Pd solute in hexagonal MoP (P-6m2) (rich limits set by the pure elements or spontaneous vacancies, ignoring other compounds) was studied in optB86b-vdW on r2SCAN geometries (remark: the same calculation in r2SCAN missed its lab check), where its activation energy for P-vacancy-mediated diffusion at equilibrium under Mo-rich conditions, referenced to the most stable site equals 3.46 eV and its equilibrium activation energy for diffusion by the P vacancy mechanism, relative to its most stable site (P-rich limit) equals 7.57 eV.